Computed values

In-Pb compound In₂Pb (C2/m) by DFT-PBEsol → average Pb-site bond length (12 nearest neighbors) 3.399 angstrom
Cu2SnSiS4 (I-42m) by SevenNet-l3i5 (machine-learned potential) (remark: without LO-TO splitting) → maximum zone-center phonon frequency (no LO-TO splitting) 463 cm^-1
Ag₂SrGeS₄ (I222) by DFT (r2SCAN) → lowest ω_opt(Γ) (< 0 if imaginary) 53.71 cm^-1, average κ_L at 300 K 0.717 W m-1 K-1, orientation-averaged phonon thermal conductivity at 300 K for isotopically pure material 0.719 W m-1 K-1
SnGe₃Pb₈ (P3m1) by PET-MAD-S 1.6 (machine-learned potential) → atomic volume 36 Å3/atom